First-principles data

crystal	system	theory	remark	saddle-point energy with respect to the gaseous reactant [eV]
surface reaction CH3OH_ads → CH2OH_ads + H_ads on Ru(0001) with 5.9 × 10¹⁴ cm⁻² of preadsorbed CH3	periodic surface cell of 1.02 square nanometres	r²SCAN+rVV10//rev-vdW-DF2	the same calculation in rev-vdW-DF2 missed its lab check on clean surfaces' barriers; any barrier to entering the layer is left out	0.12
reaction Mo(N(CH3)2)4* → Mo(N(CH3)2)3* + N(CH3)2* on Mo(110) precovered with 5.7 CH3 per nm²	periodic surface cell of 1.75 square nanometres	r²SCAN+rVV10//rev-vdW-DF2	the same calculation in rev-vdW-DF2 missed its lab check on clean surfaces' barriers; any barrier to entering the layer is left out	-0.36